DFT results

GFN1-xTB (tight binding) predicts that Ge3Si2C (P3m1) (+1.5% uniaxial strain along [0001]) has an average volume per atom of 20 Å3/atom.
TM predicts that BaMg2LaFe (P4/mmm) (+2% biaxial strain in the (001) plane) has an average volume per atom of 29 Å3/atom.
MACE-MPA-0 (machine-learned potential) gives MoRh2Ga (I4/mmm) an average volume per atom of 14 Å3/atom.
PET-OMAD-S+D3(BJ) (machine-learned potential) gives TeSe3O8 (Pm) (+1% uniaxial strain along [010]) an average volume per atom of 14 Å3/atom.